Calculated properties

perturbation theory (r2SCAN) predicts that Ag1 Cu1 Hg1 Si1 Te4 (I-4, No. 82) has an electronic permittivity, as AMSET was given it of 11.9.
perturbation theory (r2SCAN) predicts that Cs2AgBiCl6 double perovskite (Fm-3m) has an electronic permittivity, as AMSET was given it of 3.8.
perturbation theory (r2SCAN) predicts that ordered ZnTe0.5S0.5 (Cm, No. 8) has an electronic permittivity, as AMSET was given it of 6.8.
perturbation theory (r2SCAN) gives tin monoselenide (Pnma, No. 62) an electronic permittivity, as AMSET was given it of 15.0.